Cd2 Cl1 I3 [R-3m] was studied in vdW-DF-cx (remark: doubtful), where its hole mass (harmonic mean over directions) equals 0.797 m_e.
Ga5AlP4As2 [Cm] was studied in PET-OMat-S+D3(BJ) (machine-learned potential), where its shear modulus (Hill average) equals 46.13 GPa, its Young's modulus (Hill average) equals 115.4 GPa, its Poisson's ratio (Hill average) equals 0.251, its Vickers hardness (empirical estimate) equals 6.966 GPa, its longitudinal speed of sound in a polycrystal equals 5.696 km/s and its transverse speed of sound in a polycrystal equals 3.286 km/s.